First-principles data

formula, space group, system, theory, remark, result
amorphous HfAl2O5, -, "reaction Hf-O + NH3 → Hf-NH2 + H-O of one molecule with one Hf-O bond, at one 1.95 Å bond picked for a low transition state, with the attacked Hf bonded to 6 O, and the leaving O to 1 Al and 1 Hf at an angle of 161° to the bond", rev-vdW-DF2 on r2SCAN+rVV10 geometries, "barely checked against measurements; a learned potential made the glass; other bonds change too; probably about 0.2 eV too low, to judge by coupled cluster on molecules; the search is unsure in glasses with a metal; the attacked bond doesn't fully break; includes a lasting rearrangement of the glass", transition-state energy (relative to the free gas and the empty glass) 0.97 eV
"o-ZrO2 (Pca2₁, polar)", -, "(101) film, -2% biaxial strain, homogeneous switching with exchange of the polar and spacer layers", r²SCAN, not checked against measurements, switching barrier 31.8 meV per formula unit; spontaneous polarization (half the charge switched along c) 56.5 μC/cm²
tetragonal P4mm PbZr0.5Ti0.5O3(001) slab between two TiN(001) contacts held at the same potential, -, "17 cation planes thick, ending in (Zr,Ti)O2, ordered alloy, rock-salt TiN strained to fit the film, abrupt single-domain model", RPBE on r2SCAN+rVV10 geometries, "not checked against measurements; the electrode is strained by up to 5.5%; carriers spilled into the film in r2SCAN+rVV10, so barriers and fields reflect a pinned band edge, not the interface", out-of-plane electric field in the film (negative if it opposes the polarization) -1.6 MV/cm
amorphous Ga-Zn-O with Ga:Zn = 1:5, -, "Zn atom (bonded to 4 O; 3.49 Å from the defect) at an O vacancy holding two H (charge 0; as two H on metals; the missing O was bonded to 4 Zn; nearest metals Zn at 2.0 Å, Zn at 2.1 Å, Zn at 2.4 Å, Zn at 2.8 Å and Zn at 2.9 Å)", HSE06 on r2SCAN geometries, such values missed their lab check; a learned potential made the glass; includes a lasting rearrangement of the glass, quadrupole coupling C_Q of ⁶⁷Zn -38.4 MHz
α-Al2O3, #167, "pair made of an yttrium dopant on an aluminum site and hydrogen at an interstitial site, charge +1, atom: Y with 7 O at 2.04 to 3.06 Å, part of the defect", r2SCAN ΔSCF, "such values missed their lab check, which had only other elements", core-level Y 3d binding-energy shift (relative to Y on Al's site at charge 0) 0.66 eV; initial-state part of the Y 3d shift (relative to Y on Al's site at charge 0) 0.65 eV; final-state (screening) part of the Y 3d shift (relative to Y on Al's site at charge 0) 0.01 eV
structural model 3 of the Si(001)/SiO2 interface, -, "Si dangling bond (backed by three Si, a centre of the Pb family) with added O near the interface, d_int = 0.9 Å (in Si, from interface #1)", HISS, "one site in one model; the site was built around H, so may be tight; a lower structure may be missing; the passivant also bonds to other atoms; includes a wider rearrangement of the stack; its rebonding leaves an atom further out short of a bond; not checked against measurements", "passivation reaction energy (negative if exothermic) exchanging atoms with O2 molecules (Fermi level at mid-gap of Si) -4.98 eV; passivation reaction energy (negative if exothermic) from H2O, releasing H2 (Fermi level at mid-gap of Si) -2.22 eV"
InGaZnO4, P2/m, "Al on Zn's site next to a vacancy of Ga, with its cations ordered, net spin 1 μB at charge -1 and 0 μB at charge -2", HISS, "one charge is never the lowest (negative U); the same atoms are lower as another defect; such barriers missed their lab check, and real ones can be far lower", classical capture barrier from the configuration-coordinate curves (electron capture at charge -1) 0.05 eV; Marcus capture barrier (electron capture at charge -1) 0.08 eV; Marcus capture barrier (hole capture at charge -2) 0.07 eV
β-Ga2O3, C2/m, "Fe on Ga's site next to interstitial H, charge 0, spin 2, on the Ga site with 6 O at a mean 2.00 Å, about C1 symmetry, nucleus: O with 2 Ga at 1.80 to 1.89 Å and 1 Fe at 2.06 Å, 2.06 Å from the atom with the most spin", HSE, -, principal ¹⁷O hyperfine value (smallest in size) -8.48 MHz; principal ¹⁷O hyperfine value (middle in size) -10.6 MHz; principal ¹⁷O hyperfine value (largest in size) -14.8 MHz; core-polarization part of the isotropic ¹⁷O hyperfine coupling 1.28 MHz
monoclinic HfO2, P21/c, "In on Hf's site next to Nb on Hf's site, charge -1, spin 1/2, about C1 symmetry, nucleus: Nb with 7 O at 1.94 to 2.27 Å, part of the defect and with the most spin", r2SCAN on HSE06 geometries, -, net spin on the atom (in its Voronoi cell) 0.748 electrons
GaN, -, "pair made of an indium dopant on a gallium site and a manganese dopant on a gallium site, charge 0, spin 2, about Cs symmetry, nucleus: N with 3 Ga at 1.94 Å and 1 Mn at 2.03 Å, 2.03 Å from the atom with the most spin", HSE, -, net p spin on the atom (in its PAW sphere) 0.026 electrons
(001)-oriented polar orthorhombic HfO2 (space group Pca2_1) between short-circuited titanium-terminated TiN(111) electrodes, -, "8 cation planes thick, rock-salt TiN strained to fit the film, abrupt single-domain model, polarization counted from cubic fluorite, with 1/2 O removed and 1/2 N added for each outermost cation at its top interface, polarized toward the top interface", TASK on r2SCAN+rVV10 geometries, "not checked against measurements; a band edge is near the Fermi level in r2SCAN+rVV10, so carriers may spill into the film; electrons in the film probably pin an interface's barrier", shift of the top interface's electron barrier from the stoichiometric interface's -1.38 eV
"hydrogen-occupied oxygen vacancy (one H) in a-In-Si-Zn-O, metal atomic ratio In:Si:Zn = 3:1:2", -, "+1 charge state, H–In bond lengths 1.88 Å and 2.05 Å, shortest H···O distance 2.67 Å", r²SCAN, a learned potential made the glass; this method's wavenumbers just missed their lab check, highest harmonic wavenumber of H 1316 cm-1; Bader charge of H -0.47 e
tetragonal (P42/nmc) Hf0.25Zr0.75O2 with La on 12.5% of the cation sites and compensating vacancies on 3.12% of the O sites, -, "stress-free, one quasi-random Zr21Hf7La4O62 cell", DFT-LDA, "the same calculation in r2SCAN+rVV10 missed its lab check; the tetragonal cell is distorted, and is tetragonal only on average", mean static permittivity (at fixed strain) 32.9; lowest principal static permittivity (at fixed strain) 29.6; middle principal static permittivity (at fixed strain) 31.9; highest principal static permittivity (at fixed strain) 37.3
reaction H2* → 2 H* on Si-terminated Mo3Si(110) precovered with 17.7 H per nm², -, periodic surface cell of 1.35 square nanometres, rev-vdW-DF2, "this method missed its lab check on clean surfaces' barriers; the layer rearranges into a higher form than its reference, and a lower one may exist; the search may have missed a lower arrangement of the layer", "energy of the transition state relative to the gas-phase reactant 0.33 eV; energy of the transition state less that on the clean surface, both relative to the gas 0.46 eV"
C, Fd-3m, "O on C's site next to a vacancy of C, net spin 0 μB at charge +2 and 1 μB at charge +1", HSE06 + one-dimensional multiphonon theory, "may be a broken-symmetry spin state; such values missed their lab check badly, and real capture can be far faster", direct multiphonon capture cross-section at 300 K (hole capture at charge +1) 2.4e-19 cm²; direct multiphonon capture cross-section at 150 K (hole capture at charge +1) 2.8e-20 cm²; direct multiphonon capture cross-section at 450 K (hole capture at charge +1) 6.6e-19 cm²; direct multiphonon capture coefficient at 300 K (hole capture at charge +1) 3.6e-12 cm³/s; activation energy of the capture cross-section near 300 K (hole capture at charge +1) 0.07 eV
clean ZrN(100) surface after uptake of 4.8 O atoms/nm², -, "removal of one surface atom as NO(g), in-plane supercell area: 0.84 nm2", r2SCAN+rVV10, "not checked against measurements; a rebuilt layer, which a real surface needn't reach; an upper bound", "removal energy (at the easiest site found, with any ligands taken from the surface) 11.05 eV"
sinoite (Si2N2O), -, "pair made of a carbon dopant on a nitrogen site and a carbon dopant on a nitrogen site, lowest-energy structure taken separately for each charge", r²SCAN, the supercell may bias an open shell's anisotropy; not checked against measurements, slope of the formation energy with tensile biaxial strain in the (001) plane (charge 0) -85 meV/%; slope of the formation energy with tensile strain under uniaxial stress along [100] (charge 0) -13 meV/%
vapor-phase conversion of IrCl3 into Ir(SiH3)2Cl3 via Si2H6 oxidative addition, -, -, ωB97X-D3(BJ), "a species has a lower, rearranged form", "Si-Si distance (broken bond, in the product) 2.97 Å; Si-Si Mayer bond order (broken bond, in the product) 0.15; Ir-Si distance (shorter new bond in the product) 2.35 Å; Ir-Si Mayer bond order (shorter new bond in the product) 0.89; Ir-Si distance (longer new bond in the product) 2.41 Å; Ir-Si Mayer bond order (longer new bond in the product) 0.77"
clean Cu(111) surface, -, "C atom (bonded to H, N and 2 C; one of 2 alike) of intact adsorbed (di-sec-butylamino)silane, adsorbed at an areal density of 1.14/nm²", RPBE ΔSCF on r2SCAN+rVV10 geometries, "its lab check passed, but had no case like this; the hole is probably overscreened in this small cell", "core-level C 1s binding energy (from the Fermi level, calibrated to one measured line) 285.67 eV"
3C-SiC, F-43m, "Co on Si's site, 3C polytype, charge -1, spin 2, about D2d symmetry, nucleus: Co with 4 C at 1.99 Å, part of the defect and with the most spin", r2SCAN on HSE06 geometries, "transition-metal guests' couplings missed their lab check; the orbital term is left out, and may be large; in a test radical the isotropic part was over 25% off the all-electron value", isotropic ⁵⁹Co hyperfine coupling a -62.8 MHz; axial ⁵⁹Co hyperfine coupling b (A∥ = a + 2b) 36.6 MHz
Mg/W co-doped orthorhombic Pbcn Hf0.5Zr0.5O2 with 6.25% Mg and 6.25% W on the cation sites, -, "fully relaxed Hf14Zr14Mg2W2O64 supercell, one special quasi-random structure", GGA-PBEsol, not checked against measurements, shortest edge of the pseudocubic cell 4.912 Å; middle edge of the pseudocubic cell 5.188 Å; longest edge of the pseudocubic cell 5.693 Å
clean bixbyite In2O3(111) surface, -, "etch step CCl4(g) → CCl3 (near the surface, with no covalent bond to it) + Cl (on 2 In), where the CCl3 is held as a cation (CCl4 breaking its C-Cl bond), lateral cell size: 1.78 nm²", r2SCAN+rVV10, not checked against measurements, activation barrier (from the adsorbed state) 0.62 eV; transition-state energy (relative to the separated reactants) -0.27 eV; reverse barrier 0.22 eV; overall barrier (largest rise from any state to a later one) 0.62 eV
otherwise Cl-covered Ge(001)-2×1, -, "reaction Br* + H* → HBr(g) (recombinative desorption) at the two atoms of one dimer (Ge-Br and Sn-H), 2.56 nm² cell", RPBE//r2SCAN+rVV10, not checked against measurements, "reaction energy (to the separated products) 0.85 eV; reaction energy (to the adsorbed products, before desorption) 0.75 eV; desorption energy of the gaseous product 0.09 eV"
elementary step Al(CH3)2Cl* → Al(CH3)2* + Cl* on RuAl(100) (Al termination) with acac pre-adsorbed at 2.5 per nm², -, "1.61 nm² cell, acac: acetylacetonate", harmonic transition-state theory on rev-vdW-DF2, "this method missed its lab check on clean surfaces' barriers; the saddle has no imaginary mode on a rigid slab; may be too fast, as any rise to the separated fragments isn't counted", log10 of the forward rate constant in s⁻¹ (200 °C) 0.4; log10 of the forward rate constant in s⁻¹ (300 °C) 2.4; log10 of the forward rate constant in s⁻¹ (400 °C) 3.8
I transfer from adsorbed SiBrI2 to the Mo/Si-terminated tetragonal MoSi2(110) surface to give SiBrI* and I*, -, -, optB88-vdW//rev-vdW-DF2, not checked against measurements, reaction energy (each species adsorbed separately) -0.23 eV
the second transition state in the aqueous oxidation of the Ga-P bond of Ga(OH)2(H2O)-PH2 (a cluster model of GaP) by Cl2, -, "3 further explicit waters, etchant at 1 mol/L, multistep oxidation; at this point: Ga-P breaks", ωB97M-V/SMD//B3LYP-D4, -, Ga-P Wiberg bond order (bond to the leaving group) 0.10; intrinsic atomic orbital charge on the central Ga 1.32 e; intrinsic atomic orbital charge on the leaving P 0.35 e
Sn-O hydrolysis step in acidic wet etching of SnO2 (modeled by the Sn(OH)3-OSn(OH)3 cluster) with aqueous H3O⁺, -, "1 M etchant, +6 explicit H2O, hydrolytic cleavage", ωB97M-V/SMD//B3LYP-D4, "this method missed its lab check; the metal has fewer neighbors than in many solids, so may react far more easily than its film; the metal may hold too few waters; ωB97M-V's barriers on metals are below measured ones; forms with a further bridge, which can be much lower, were left out", "Gibbs energy barrier at 25 °C (largest rise from the reactants or any minimum reached first) 62.2 kJ/mol; log10 of the Eyring rate per bond in s⁻¹ (25 °C, 1 mol/L of etchant) 1.9"
polar orthorhombic (Pca21) Hf0.5Zr0.5O2 with Al on 6.25% of the cation sites and Cl on 3.12% of the anion sites, -, "stress-free, one quasi-random Hf15Zr15Al2O62Cl2 cell, single domain, axis 1 the long one and 3 along the polarization as counted from fluorite", r2SCAN+rVV10, not checked against measurements, elastic constant C44 87 GPa; elastic constant C55 67 GPa; elastic constant C66 110 GPa
"In-Ga-Zn oxide (amorphous, 2:1:2 metal atomic ratio)", -, "Zn atom (bonded to 5 O; 3.54 Å from the defect) at an O vacancy holding two H (charge +2; as one H on metal and a hydroxyl; the missing O was bonded to 2 In and 1 Zn; nearest metals In at 1.8 Å, Zn at 2.5 Å, Zn at 2.7 Å, In at 2.8 Å and Zn at 3.2 Å)", r²SCAN, "not checked against measurements; a learned potential made the glass; the structure isn't a minimum in HSE06; includes a lasting rearrangement of the glass; without the cell's charged background, about 0.2 eV higher per unit of positive charge; with the core hole its sign may differ", initial-state Zn 1s binding-energy shift (relative to its element's mean in the defect-free film) -0.03 eV; initial-state Zn 1s binding-energy shift (relative to the same atom without the defect) 0.10 eV
hydrogen loss from adsorbed CH3C(CH2)NCH (CH3C(CH2)NCH* → CH2C(CH2)NCH* + H*) on the Ni/Si-terminated NiSi(010) slab with bulk axes b < a < c, -, -, harmonic transition-state theory on rev-vdW-DF2, this method missed its lab check on barriers, "log10 of the forward rate constant in s⁻¹ (200 °C) 4.0; log10 of the forward rate constant in s⁻¹ (300 °C) 5.5; log10 of the forward rate constant in s⁻¹ (400 °C) 6.6; log10 of the backward rate constant in s⁻¹ (300 °C, per site at unit coverages) 5.8"
amorphous In-Zn-O with In:Zn = 2:1, -, "In atom (neighbours O at 2.06, 2.10, 2.16 and 2.20 Å; H at 1.92 Å; nearest metal Zn at 2.93 Å; 1.92 Å from the defect) at an O vacancy holding one H (charge +1; as H on metal; the missing O was bonded to 3 In and 1 Zn; nearest metals In at 2.1 Å, Zn at 2.4 Å, In at 2.6 Å, In at 2.7 Å and In at 3.0 Å)", LAK on r2SCAN geometries, "such values missed their lab check, which had only other elements; a learned potential made the glass; includes a lasting rearrangement of the glass", quadrupole coupling C_Q of ¹¹⁵In -176 MHz; field-gradient asymmetry η 0.81
initially clean w-ZnO(10-10) with 11.9 × 10¹⁴ adsorbed H atoms/cm², -, in-plane supercell area: 1.34 nm2, RPBE//r2SCAN+rVV10, "a rebuilt layer, which a real surface needn't reach", shift of the vacuum level from the unmodified surface (against the potential deep in the slab) -0.99 eV